Computed values

Q: What does DFT-PBEsol give for CaMnAsBi [I4/mmm] (+3% biaxial strain in the (001) plane)?
A: The magnetic moment is 0.00 μ_B/atom.

Task: estimate the rev-vdW-DF2 result for CdI2-type iron diiodide (+3% biaxial strain parallel to (0001), zero out-of-plane strain).
Answer: magnetic moment 0.00 μ_B/atom

Q: What does DFT-PBEsol give for a freestanding sheet of TiPS3 (remark: doubtful)?
A: The magnetic moment is 0.12 μ_B/atom.

Task: estimate the DFT-PBE result for NbTi2VO8 [Cmm2].
Answer: magnetic moment 0.17 μ_B/atom

Q: What does PBE+U give for Ni2P3O10 [P21/m]?
A: The magnetic moment is 0.00 μ_B/atom.

As measured, Mn0.5Cr0.5O2 (alloy, orthorhombically distorted rutile, CaCl2 type, Pnnm) has a saturation moment per atom of 0.107 μB.
Task: estimate the DFT-PBE result for CrMnO4 [Cmmm].
Answer: magnetic moment 0.16 μ_B/atom

Q: What does LDA+U give for Li2FeO3 [Cmc21] (-1% biaxial strain in the (100) plane)?
A: The magnetic moment is 0.00 μ_B/atom.

Task: estimate the vdW-DF-cx result for NiRu2Fe2 [I4mm].
Answer: magnetic moment 0.95 μ_B/atom